Calculated properties

[r²SCAN] S1 Se3 Sn3, neutral antisite tin on the selenium sublattice (2-fold site) in a sheet, 28-atom simulation cell (remark: doubtful): ionization energy = 4.65 eV
[PBEsol] Ag2 Fe1 Se4 Sn1 (Pmn2_1) (remark: not the ground state): net moment = 0.49 μB/atom
[PBEsol] Co8 Ga1 (001) surface (I4/mmm), thickness t = 7.0 Å: net moment = 1.41 μB/atom
[HSE06] BeCdSe2 (I-42d): calculated smallest direct gap = 2.813 eV